cubic Fe5Al8 (space group I-43m, No. 217) by r2SCAN -> G 55 GPa, tensile modulus 144 GPa
orthorhombic calcium ferrate(IV) by r2SCAN -> compression modulus 179 GPa